First-principles data

ordered Cd0.25Zn0.75Se [P-43m, No. 215], Fe at an interstitial site by r2SCAN => relaxation volume Ω_rel of an interstitial iron atom 17.0 Å³, change in total magnetization of the cell upon insertion of one Fe atom 2.07 μB
Al8Ge [I4/mmm, No. 139], Fe at an interstitial site by r2SCAN => relaxation volume Ω_rel of an interstitial iron atom 18.0 Å³, change in total magnetization of the cell upon insertion of one Fe atom 0.00 μB
SrBiO3 [P21/c, No. 14], Fe at an interstitial site by r2SCAN => relaxation volume Ω_rel of an interstitial iron atom 36.4 Å³, change in total magnetization of the cell upon insertion of one Fe atom 4 μB
CuGa5O8 [F-43m, No. 216], Fe at an interstitial site by r2SCAN => relaxation volume Ω_rel of an interstitial iron atom 17.5 Å³, change in total magnetization of the cell upon insertion of one Fe atom 4 μB
Ba4(CN2)N2 [Pnma], interstitial Fe by r2SCAN => relaxation volume Ω_rel of an interstitial iron atom 15.1 Å³, change in total magnetization of the cell upon insertion of one Fe atom 3.16 μB